First-principles data

At the r2SCAN meta-GGA level, AlScCu2S3Se (P1) (remark: without LO-TO splitting) shows a highest Γ-point phonon frequency of 432 cm^-1.